Within MACE-MPA-0 (machine-learned potential), TaNiCu (P-6m2) is found to have a lowest zone-center optical phonon frequency (negative if imaginary) of 89.33 cm-1. Cs<sub>2</sub>KInBr<sub>3</sub>Cl (Pm) was studied in DFT-LDA, where its computed band gap equals 2.84 eV.